TaNbW₂S₈, 2D sheet
functional: DFT-PBEsol
remark: doubtful: it includes the strain energy of another functional's geometry
mixing enthalpy ΔH_mix with respect to NbWS₄ and TaWS₄ in the same 2D structure: -0.345 meV per atom